Formula, Case, Method, Remark, Result
pristine amorphous HfO2, "reaction MoCl5 → MoCl4* + Cl* at a full inhibitor layer of aniline (bound by aniline → C6H6N* + H*; 1.7 per nm²), less one molecule per cell,, 1.19 nm² slab cell, gas phase at 10 Pa", transition-state theory on optB88-vdW//r²SCAN+rVV10, not checked against measurements; its electronic state is in doubt; one patch of a glass that a learned potential made; the reference layer relaxed to a lower form; with estimated vibrations, log10 of the forward rate constant from the adsorbed state (s⁻¹) at 400 °C 9.1
amorphous Al2O3 with 7.2 OH per nm², "reaction MoCl5 → MoCl4* + Cl* at a full inhibitor layer of methanesulfonic acid (bound by MeSO3H + OH* → CH3SO3* + H2O; 3.6 per nm²), less one molecule per cell,, 1.11 nm² cell, gas at 10 Pa", transition-state theory on rev-vdW-DF2//r²SCAN+rVV10, not checked against measurements; an unconfirmed saddle; one patch of a glass that a learned potential made; the slab has a lower form; with estimated vibrations, log10 of the forward rate constant from the adsorbed state (s⁻¹) at 400 °C 6.2
a-Si3N4 slab terminated by NH2 (4.3 nm⁻²) and NH (4.3 nm⁻²), "reaction N-[C3H7Cl2Si]* + Ru(EtCp)2 → N-Ru(EtCp)* + [C3H7Cl2Si]EtCp (Ru(EtCp)2 = bis(ethylcyclopentadienyl)ruthenium) at a full inhibitor layer of trichloro(propyl)silane (bound by Si(nPr)Cl3 + H* → SiC3H7Cl2* + HCl; 2.6 per nm²), less one molecule per cell,, 1.16 nm² slab cell, gas phase at 10 Pa", transition-state theory on ωB97M-V//r²SCAN+rVV10, "not checked against measurements; a spectator ligand has slipped on or left its metal; from a constrained structure, not a true saddle; its edge-sharing tetrahedra may be unusually reactive; one patch of a glass that a learned potential made; the slab has a lower form; with estimated vibrations", log10 of the forward rate constant from the adsorbed state (s⁻¹) at 250 °C -26.6
a-SiO2 with an OH site density of 4.1 sites/nm², "reaction [C6H4N3]* + HfCl4 → Cl* + [C6H4N3]HfCl3 at a full inhibitor layer of benzotriazole (bound by benzotriazole + OH* → C6H4N3* + H2O; 2.1 per nm²), 1.45 nm² slab cell, gas phase at 10 Pa", transition-state theory on ωB97M-V//r²SCAN+rVV10, not checked against measurements; an unconfirmed saddle; one patch of a glass that a learned potential made; the slab has a lower form; with estimated vibrations, log10 of the forward rate constant from the adsorbed state (s⁻¹) at 250 °C -1.1
clean Cu(111), "reaction MoCp2H2 → C10H11Mo* + H* (by C-H scission; MoCp2H2 = bis(cyclopentadienyl)dihydridomolybdenum), 0.88 nm² slab cell, gas phase at 10 Pa", transition-state theory on rev-vdW-DF2//r²SCAN+rVV10, this method missed its lab check on sticking probabilities; with estimated vibrations, log10 of the forward rate constant from the adsorbed state (s⁻¹) at 250 °C 6.0
clean Ru(0001), "reaction [C4H9S]* + Ru(chd)(CO)3 → [C4H9S]Ru(chd)(CO)2* + CO (Ru(chd)(CO)3 = tricarbonyl(1,3-cyclohexadiene)ruthenium) at a full inhibitor layer of butanethiol (bound by BuSH → C4H9S* + ½ H2; 5.7 per nm²), less one molecule per cell,, 1.57 nm² slab cell, gas phase at 10 Pa", transition-state theory on rev-vdW-DF2//r²SCAN+rVV10, "not checked against measurements; from a constrained structure, not a true saddle; the top may be a constrained point on the way into the layer; with estimated vibrations", log10 of the forward rate constant from the adsorbed state (s⁻¹) at 250 °C -24.7
Cu2O(100) with 5.6 bridging OH per 100 Å² (model for the native oxide on copper), "reaction Ru(dmpd)2 → C14H21Ru* + H* (by C-H scission; Ru(dmpd)2 = bis(2,4-dimethylpentadienyl)ruthenium), 1.43 nm² slab cell, gas phase at 10 Pa", transition-state theory on rev-vdW-DF2//r²SCAN+rVV10, this method missed its lab check on sticking probabilities; with estimated vibrations, log10 of the forward rate constant from the adsorbed state (s⁻¹) at 250 °C 0.3
clean Mo(110), "reaction Mo(PhEt)2 → Mo(PhEt)* + PhEt* (Mo(PhEt)2 = bis(ethylbenzene)molybdenum) at a full inhibitor layer of pyridine (bound by pyridine → C5H4N* + ½ H2; 4.6 per nm²), less one molecule per cell,, 1.54 nm² slab cell, gas phase at 10 Pa", transition-state theory on rev-vdW-DF2//r²SCAN+rVV10, "not checked against measurements; from a constrained structure, not a true saddle; with estimated vibrations", log10 of the forward rate constant from the adsorbed state (s⁻¹) at 250 °C -33.7
"OH-terminated wz-CoO(0001), 5.7 bridge-bonded OH per nm², a model for cobalt's native oxide", "reaction HfCl4 → HfCl3* + Cl* at a full inhibitor layer of butanethiol (bound by BuSH + OH* → C4H9S* + H2O; 5.7 per nm²), 1.40 nm² slab cell, gas phase at 10 Pa", transition-state theory on optB88-vdW//r²SCAN+rVV10, "not checked against measurements; a structure isn't fully relaxed; from a constrained structure, not a true saddle; this method nearly closes the oxide's gap; with estimated vibrations", log10 of the forward rate constant from the adsorbed state (s⁻¹) at 250 °C -20.7
bare W(110), "reaction HfCl4 → HfCl3* + Cl* at a full inhibitor layer of hexanethiol (bound by HexSH → C6H13S* + ½ H2; 6.1 per nm²), 1.48 nm² cell, gas at 10 Pa", transition-state theory on optB88-vdW//r²SCAN+rVV10, "not checked against measurements; a higher saddle may lie on the way; from a constrained structure, not a true saddle; the inhibitors move aside, over an unknown barrier; the top may be a constrained point on the way into the layer; with estimated vibrations", log10 of the forward rate constant from the adsorbed state (s⁻¹) at 250 °C -8.7
hydrogen-passivated Si0.5Ge0.5(100)-(2×1) surface with a single H on every dimer atom, "reaction Si-H* + PCl3 → Si-Cl* + PHCl2, 1.22 nm² slab cell, gas phase at 10 Pa", transition-state theory on HSE06-D3(BJ)//r²SCAN+rVV10, r2SCAN+rVV10 missed its lab check on sticking probabilities; one random arrangement of the alloy; the saddle covers only part of the step; with estimated vibrations, log10 of the forward rate constant from the adsorbed state (s⁻¹) at 250 °C -1.1
"model ruthenium native oxide, disordered RuO2 on Ru(0001), OH density 3.8 per nm²", "reaction Ru(tmm)(CO)3 → C7H5O3Ru* + H* (by C-H scission; Ru(tmm)(CO)3 = tricarbonyl(trimethylenemethane)ruthenium), 1.57 nm² slab cell, gas phase at 10 Pa", transition-state theory on rev-vdW-DF2//r²SCAN+rVV10, this method missed its lab check on sticking probabilities; includes a change of the surface's moments; its electronic state is in doubt; one patch of a glass that a learned potential made; the adsorbed molecule has a nearly broken bond; with estimated vibrations, log10 of the forward rate constant from the adsorbed state (s⁻¹) at 250 °C 4.0
clean (100)-oriented TiN surface, "reaction ZnEt2 → ZnEt* + Et* (ZnEt2 = diethylzinc), 1.16 nm² slab cell, gas phase at 10 Pa", transition-state theory on optB88-vdW//r²SCAN+rVV10, r2SCAN+rVV10 missed its lab check on sticking probabilities; with estimated vibrations, log10 of the forward rate constant from the adsorbed state (s⁻¹) at 250 °C 2.3